Computed values

Crystal & Symmetry & Functional & Result & expt. \\
\hline
AlTiO₃ & P1 & r2SCAN+U & ΔE$_{hull}$ 33 meV/atom; mass density 4.23 g/cc & - \\
Mg$_{3}$WN$_{4}$ & Pmn2$_{1}$ & DFT (r2SCAN) & ΔE$_{hull}$ 0.0 meV/atom; E$_{coh}$ 5.11 eV atom⁻¹; mass density 5.05 g/cc; E$_{form}$ (SOC) -1.069 eV atom⁻¹ & - \\
Gd$_{6}$WO$_{12}$ & R$\bar{3}$ & DFT (r2SCAN) & ΔE$_{hull}$ 0.0 meV/atom; E$_{coh}$ 7.00 eV atom⁻¹; mass density 8.18 g/cc; E$_{form}$ (SOC) -3.513 eV atom⁻¹ & Gd6WO12 (phase not stated): formation enthalpy = -6410.3 kJ/mol (298 K) \\
petedunnite (CaZnSi$_{2}$O$_{6}$) & C2/c & DFT (r2SCAN) & ΔE$_{hull}$ 10 meV/atom; E$_{coh}$ 5.87 eV atom⁻¹; mass density 3.85 g/cc & - \\